| Crystal | Symmetry | System | Method | Remark | Result |
|---|---|---|---|---|---|
| Pd6AgSb | P4/mmm, tetragonal | - | hybrid DFT (HSE06) | - | density of electronic states g(E) within roughly 0.4 eV on either side of the Fermi level 0.492 states/eV per atom |
| CsRbPdH4 | I-4m2, tetragonal | - | SCAN | - | volume 22.8 Å³ per atom |
| MgLaNi2P2 | P-3m1 | (11-20) surface, 4.0 Å film | hybrid DFT (HSE06) | - | calculated energy band gap 0.00 eV |
| In4GaNAs4 | I-4, tetragonal | - | mBEEF | - | calculated energy band gap 0.00 eV |
| CaLa4Zn5 | P4/mmm, tetragonal | (110)-oriented surface, 5.2 Å film | PET-MAD-S 1.6 (machine-learned potential) | - | γ_surf 0.81 J/m² |
| Ba2IrO4 | P4/mmm, tetragonal | neutral missing O atom, 28-atom cell | DFT-LDA | not the ground state | calculated HOMO-LUMO gap 0.000 eV |
| Ti2Pt9Pd | P4/mmm, tetragonal | Co replacing Pt (site 3 of 4), 1 in 18 | DFT-LDA | doubtful: it includes the strain energy of another functional's geometry | ΔE_sub 0.68 eV |
| Ba3Zn4Ge2 | C2/m, monoclinic | (110)-oriented surface, 4.1 Å film | DFT (PBEsol) | - | work function 1.87 eV |
| TiTa4W5 | P4/mmm, tetragonal | (110)-oriented surface, 9.0 Å film | DFT (PBEsol) | - | γ_surf 2.99 J/m² |
| ordered IrIn0.2Ga0.8 | P4/mmm, tetragonal | (110)-oriented surface, 4.2 Å film | DFT (r2SCAN) | - | density of electronic states g(E) within roughly 0.2 eV on either side of the Fermi level 0.739 states/eV per atom |
| Ca2AuO2Br | R-3m, rhombohedral | - | MACE-MPA-0 (machine-learned potential) | - | Hill shear modulus 22.23 GPa; Hill-averaged Young's modulus 59.06 GPa; second-order elastic constant C11 93.51 GPa; second-order elastic constant C12 48.16 GPa; second-order elastic constant C13 31.60 GPa; second-order elastic constant C33 107.1 GPa |
| Zr3N2 | C2/m, monoclinic | Hf replacing Zr (site 1 of 2), 1 in 21 | DFT (PBEsol) | - | ΔE_sub 0.14 eV |
| Ni2Cu3Al3 | P-62m, hexagonal | (10-10)-oriented surface, 16.8 Å film | MS-B86bl | doubtful: the k-mesh, or the interpolation on it, may be too coarse | density of electronic states g(E) within roughly 0.2 eV on either side of the Fermi level 0.431 states/eV per atom |
| In2Al3P5 | Cm | Zn substituting for Al (site 2 of 3), 1 in 9 | DFT (r2SCAN) | - | a-axis lattice constant 13.24 Å; length of lattice vector b 3.973 Å; unit-cell edge length c 9.757 Å; average nearest-neighbor distance at the 4-coordinate dopant site 2.383 Å; ΔV_atom/V_atom -0.202 % |
| awaruite (Ni3Fe) | - | Be replacing Fe, 1 in 8 | AM05 | - | density of electronic states g(E) within roughly 0.4 eV on either side of the Fermi level 0.859 states/eV per atom; spin polarization around the Fermi energy -53.83 %; total spin moment m_s of the cell 33.45 μB; maximum local spin moment 2.812 μB |
| Y6Zn3SiGe2 | C2/m, monoclinic | - | DFT (PBEsol) | - | B_0 74 GPa |
| Mg4RhNi | P4/mmm, tetragonal | - | DFT (PBEsol) | - | lowest zone-center optical phonon frequency (negative if imaginary) 71.53 cm^-1 |
| BaPbSrCaTe4 | P2/m, monoclinic | - | DFT (PBEsol) | - | longitudinal wave speed c_L in a polycrystal 3.373 km s⁻¹; aggregate shear-wave velocity V_S 1.892 km s⁻¹; Debye temperature Θ_D from the average sound velocity 189.9 K |
| La2Ir | - | (10-10) slab, about 11 Å thick, with Lu for the outermost La | DFT (r2SCAN) | - | work function 3.06 eV |
| HfN | P6_3/mmc, hexagonal | (10-10)-oriented surface, 10.8 Å film | MACE-MPA-0 (machine-learned potential) | - | γ_surf 1.81 J/m² |
| BaRh2GeP | I4mm, tetragonal | (100)-oriented surface, 4.0 Å film | DFT (r2SCAN) | - | average distance from each atom to its closest neighbor 2.486 Å; extent of the slab's atomic coordinates along the surface normal 4.004 Å; minimum distance between any two atoms 2.244 Å |
| BeZn3SeTe3 | Cm | - | PET-OMAD-S (machine-learned potential) | - | B_0 54 GPa |
| CdI2-type ZrTe2 | - | Sc replacing Zr, 1 in 9 | HSE06+D3(BJ) | - | density of electronic states g(E) within roughly 0.4 eV on either side of the Fermi level 0.152 states/eV per atom |
| Pd4NiIn5 | P4/mmm, tetragonal | (110)-oriented surface, 9.0 Å film | PET-OMat-S (machine-learned potential) | - | γ_surf 0.75 J/m² |
| Y6ZnTe2 | P-62m, hexagonal | neutral missing Y atom (11-fold site), 27-atom cell | DFT (r2SCAN) | - | mean radial shift ⟨Δr⟩ of the defect's first neighbours (negative if inward) -0.057 Å; largest displacement of a host atom 0.565 Å |
| MoReS3Se | P2/m, monoclinic | freestanding sheet, 3 layers | r2SCAN+D3(BJ) | - | average distance from each atom to its closest neighbor 2.399 Å; vertical distance between the top and bottom atoms 15.75 Å; average interlayer spacing 6.248 Å |
| ordered In0.5Ga0.5Sb | Pm, monoclinic | neutral missing Sb atom (site 2 of 6), 24-atom cell, from the pure elements | DFT (r2SCAN) | - | E_f 2.37 eV |
| ordered Cd0.6Hg0.4S0.2Te0.8 | R3m, rhombohedral | - | DFT-LDA | doubtful: it includes the strain energy of another functional's geometry | formation enthalpy -0.29 eV atom⁻¹ |
| Rh5Al | Cmmm, orthorhombic | (010)-oriented surface, 11.4 Å film | r2SCAN+SOC | - | calculated energy band gap 0.00 eV |
| YNiGa2 | Cmcm, orthorhombic | (001)-oriented surface, 9.9 Å film | DFT (PBEsol) | - | density of electronic states g(E) within roughly 0.2 eV on either side of the Fermi level 0.728 states/eV per atom |
| SrPd2P4 | I4/mmm, tetragonal | - | DFT (PBEsol) | - | formation enthalpy -0.68 eV atom⁻¹ |
| RbAuSeS2 | C2/c | (110) surface, 10.9 Å film | DFT (r2SCAN) | - | average distance from each atom to its closest neighbor 2.472 Å; extent of the slab's atomic coordinates along the surface normal 10.11 Å; minimum distance between any two atoms 2.223 Å |